Simulation summary

Calculations on an adatom of Al on free-standing monolayer 1T-ZrSe2 with dielectric-dependent range-separated hybrid r²SCAN (remark: a shallow level, mostly set by the cell's size; depends on the cell's size; such values missed their lab check) yield an ε(+/0) − E_v of 1.28 eV, an E_c − ε(+/0) of 0.54 eV and an ε(+1/0) vs. vacuum of -5.22 eV.